DFT results

* Ta3TiMo2Pt2 (space group I4mm): DFT-LDA (remark: doubtful: it includes the strain energy of another functional's geometry) formation energy per atom -0.4 eV per atom
* BiIn$_{6}$Ag (space group P4/mmm, #123): r2SCAN meta-GGA formation energy per atom 0.1 eV per atom